Computed values

When TlSbF<sub>6</sub> [R-3m, No. 166] is calculated with DFT (r2SCAN), the mean Bader charge (Tl) is 0.96 e, the mean Bader charge (Sb) is 3.39 e and the mean Bader charge (F) is -0.73 e.

When GaPtSc [P-62m, No. 189] is calculated with DFT (r2SCAN), the elastic constant (C11) is 219 GPa, the elastic constant (C12) is 106 GPa, the elastic constant (C13) is 116 GPa, the elastic constant (C33) is 144 GPa and the elastic constant (C44) is 59.3 GPa.

We ran DFT (r2SCAN) on IrMn<sub>2</sub>Ti<sub>3</sub> [P4/mmm, No. 123] and found that its reflectance (450 nm) is 54 %, its reflectance (550 nm) is 54 %, its reflectance (633 nm) is 57 % and its reflectance (650 nm) is 57 %.

We ran DFT (r2SCAN) on Ru<sub>4</sub>BiY<sub>3</sub>O<sub>14</sub> [R-3m, No. 166] and found that its mean electron mass is 2.30 electron masses.

We ran r²SCAN+U shifted to the HSE06 gap on trigonal Co<sub>3</sub>B<sub>7</sub>O<sub>13</sub>Cl boracite and found that its refractive index at long wavelengths is 1.74, its electronic permittivity is 3.03, its refractive index at 589 nm is 1.76, its birefringence at long wavelengths is 0.020, its birefringence at 589 nm is 0.021 and its Abbe number is 60.

We ran DFT (r2SCAN) on Zr<sub>2</sub>HfGe<sub>2</sub> [P4/mbm, No. 127] and found that its shear modulus is 88.8 GPa, its Young's modulus is 218 GPa, its Poisson ratio is 0.23, its density is 8.73 g/cm³, its hydrostatic bulk modulus is 134 GPa and its universal anisotropy index is 0.21.

When BaMg2RuGa [P4/mmm] is calculated with DFT (r2SCAN), the unscreened plasma energy of free electrons is 3.62 eV, the least unscreened plasma energy over polarisations is 3.27 eV, the lowest plasmon is 11.20 eV, the sunlight absorbed by an opaque piece is 60 %, the daylight through a 10 nm film is 43 % and the width of hyperbolic range is 0.00 eV.

We ran DFT (r2SCAN) on Al<sub>4</sub>Au<sub>4</sub>La [P4<sub>2</sub>/nmc, No. 137] and found that its volume is 19.4 Å³ per atom.

We ran DFT (r2SCAN) on Au<sub>5</sub>Zr<sub>3</sub> [P4/mmm, No. 123] and found that its interband ε2 (0.5 eV) is 41, its interband ε2 (0.75 eV) is 34, its interband ε2 (1 eV) is 31, its interband ε2 (1.25 eV) is 29, its interband ε2 (1.5 eV) is 21 and its interband ε2 (2 eV) is 19.

We ran DFT (r2SCAN) on Nb2CoNi3 [P63/mmc] and found that its electrons per atom (filled shells, Nb 4d) is 4.4, its band centre from the Fermi level (filled shells, Nb 4d) is -2.42 eV, its electrons per atom (filled shells, Co 3d) is 7.8, its band centre from the Fermi level (filled shells, Co 3d) is -2.45 eV, its electrons per atom (filled shells, Ni 3d) is 8.8 and its band centre from the Fermi level (filled shells, Ni 3d) is -2.42 eV.

When Ti8CO3 [C2/m] is calculated with DFT (r2SCAN), the shear modulus is 118 GPa, the Young's modulus is 294 GPa, the Poisson ratio is 0.24, the density is 4.97 g/cm³, the hydrostatic bulk modulus is 189 GPa and the universal anisotropy index is 0.79.

We ran r²SCAN+U shifted to the HSE06 gap on TiCr<sub>3</sub>Na<sub>3</sub>O<sub>8</sub> [R-3m, No. 166] and found that its refractive index at 589 nm (across c) is 2.08 and its refractive index at 589 nm (along c) is 1.87.

We ran r²SCAN+U on CeSBr<sub>3</sub> [C2/m, No. 12] and found that its magnetisation is 0.075 T and its spin polarisation at Fermi level is 100 %.

We ran DFT (r2SCAN) on Zn<sub>9</sub>Ni<sub>4</sub>Zr<sub>11</sub> [Cmmm, No. 65] and found that its net moment is 0.08 μB per atom.

When GaIn<sub>2</sub>Sr<sub>3</sub>Ba<sub>3</sub> [P-62m, No. 189] is calculated with DFT (r2SCAN), the site moments (Ba) is 0.08 μB, the site moments (In) is 0.26 μB and the site moments (Ga) is 0.31 μB.

When RuWB [C2/m, No. 12] is calculated with DFT (r2SCAN) (remark: metallic, and in good metals electrons carry most of the heat), the bulk over shear modulus is 2.45, the longitudinal sound speed is 6.06 km/s, the transverse sound speed is 3.11 km/s, the mean sound speed is 3.49 km/s, the Debye temperature is 459 K and the minimum lattice thermal conductivity is 1.3 W/(m K).